Computed values

Within DFT-r2SCAN, Sc3PuS4 [R-3m, no. 166] is found to have a magnetization M of 0.70 μB per atom.

Within DFT-r2SCAN, HfZrAuZn [Amm2, no. 38] is found to have an Au–Zn nearest-neighbor distance of 2.64 Å, a Hf–Zn nearest-neighbor distance of 2.84 Å and a Zr–Zn nearest-neighbor distance of 2.84 Å.

Within DFT-r2SCAN, ScNi2Cu4 [I4/mmm] is found to have an optical absorption per unit volume of a small spherical particle in water between 400 and 700 nm of 17 μm²/μm³ and an optical absorption per unit volume of a small spherical particle in water between 700 and 1350 nm of 4.9 μm²/μm³.

Within DFT-r2SCAN, K2Y4Cu4Se9 [C2/m, no. 12] is found to have a formation energy per atom of -1.51 eV atom⁻¹.

Na3PaS4 [Cmmm, no. 65] was studied in DFT-r2SCAN, where its mean Bader charge on sodium atoms equals 0.86 e, its mean Bader charge on protactinium atoms equals 2.35 e and its mean Bader charge on sulfur atoms equals -1.24 e.

MgPd6Ga [Cmmm, no. 65] was studied in DFT-r2SCAN, where its mean atoms-in-molecules (AIM) basin volume for Mg equals 5.3 Å3, its mean atoms-in-molecules (AIM) basin volume for Pd equals 17.1 Å3 and its mean atoms-in-molecules (AIM) basin volume for Ga equals 11.7 Å3.

La4SiSbN [Cmcm, no. 63] was studied in r2SCAN+rVV10, where its Fermi-level density of states g(E_F) in the presence of SOC equals 0.55 per eV per atom.

C14H11BrO2S [P2_1, no. 4] was studied in DFT-HSE06, where its calculated minimum vertical gap between the valence and conduction bands equals 2.85 eV and its calculated band gap in the presence of spin-orbit coupling equals 2.85 eV.

NbCuGe2 [P4/nmm, no. 129] was studied in DFT-r2SCAN, where its formation energy per atom equals -0.28 eV atom⁻¹.

Zr3Ga7 [C2/m, no. 12] was studied in DFT-r2SCAN, where its Zr 4d electron count per atom (filled states) equals 3.3, its occupied Zr 4d band centre relative to E_F equals -2.37 eV, its Ga 4s electron count per atom (filled states) equals 1.1, its occupied Ga 4s band centre relative to E_F equals -6.58 eV, its Ga 4p electron count per atom (filled states) equals 2.0 and its occupied Ga 4p band centre relative to E_F equals -3.63 eV.

hydrazinium cadmium sulfate [P-1, no. 2] was studied in r2SCAN+SOC, where its valence-band spin splitting equals 0.00 meV, its valence-band spin-splitting coefficient α equals 0.00 eV Å, its spin splitting of the conduction band equals 0.00 meV and its spin-splitting strength α in the conduction band equals 0.00 eV Å.

Cu2PuCl8 [P-1, no. 2] was studied in r2SCAN+rVV10, where its absolute local spin moment on Cu including SOC equals 0.56 Bohr magnetons, its absolute local spin moment on Pu including SOC equals 3.62 Bohr magnetons and its total spin magnetic moment with spin-orbit coupling equals 1.86 μB per formula unit.

Ba5Ge2As [I4/mcm, no. 140] was studied in DFT-r2SCAN, where its compression modulus equals 28 GPa.

Within r2SCAN+rVV10 shifted to the HSE06 gap, Ba2GeSe2S2 [P21/m] is found to have a refractive index at 589 nm for light polarized almost perpendicular to the bc plane of 2.40, a refractive index at 589 nm at 5° to the c axis of 2.42 and a refractive index for 589 nm light polarised parallel to the b-axis of 2.54.

Ba6SnNb4O18 [R-3m, no. 166] was studied in DFT-r2SCAN, where its B/G ratio equals 1.92, its P-wave velocity V_P equals 5.80 km/s, its S-wave velocity V_S equals 3.22 km/s, its mean sound speed equals 3.59 km/s, its θ_Debye equals 439 K and its κ_min equals 1.2 W/m·K.

Within r2SCAN shifted to the HSE06 gap, Ba3SrP2N6 [P-3m1, no. 164] is found to have a calculated offset of the absorption onset above the band gap of 1.69 eV, a direct absorption edge (α = 10 μm⁻¹) of 4.53 eV, a direct contribution to the absorption coefficient at 589 nm of 0.00 per μm and a maximum theoretical PV efficiency for a 0.5-micrometer-thick absorber (direct absorption only) of 1.3 %.

LaIr2GaSi [I4mm, no. 107] was studied in DFT-r2SCAN, where its shear elastic modulus equals 87.6 GPa, its Young's modulus E equals 218 GPa, its transverse contraction ratio equals 0.24, its crystallographic density D_x equals 11.3 g/cc, its K equals 140 GPa and its universal anisotropy index A^U equals 0.20.

K3PbPu3S8 [R-3m, no. 166] was studied in r2SCAN+rVV10, where its mean atoms-in-molecules (AIM) basin volume for K equals 21.7 Å3, its mean atoms-in-molecules (AIM) basin volume for Pb equals 24.4 Å3, its mean atoms-in-molecules (AIM) basin volume for Pu equals 19.6 Å3 and its mean atoms-in-molecules (AIM) basin volume for S equals 33.3 Å3.

Within r2SCAN+rVV10, C16H20MnN6O8 [P-1, no. 2] is found to have a C44 of 16.4 GPa, a C55 of 12.5 GPa, a C66 of 14.3 GPa, a C14 of -1.2 GPa, a C15 of -1.0 GPa and a C16 of -1.4 GPa.

CuMgGe2O6 [C2/c, no. 15] was studied in DFT-r2SCAN (remark: elastically unstable), where its C46 equals 37.5 GPa.

Ca2YGaO [P4/mmm, no. 123] was studied in DFT-r2SCAN, where its compression modulus equals 70 GPa.

Mg4SnS6 [Cc, no. 9] was studied in DFT-r2SCAN, where its calculated minimum vertical gap between the valence and conduction bands equals 2.86 eV and its calculated band gap in the presence of spin-orbit coupling equals 2.83 eV.

RbY3F10 [P6_3mc, no. 186] was studied in DFT-r2SCAN, where its Y–F nearest-neighbor distance equals 2.20 Å and its Rb–F nearest-neighbor distance equals 2.80 Å.

TlBa2CuHgO5 [I4mm, no. 107] was studied in DFT-r2SCAN, where its K equals 62.4 GPa.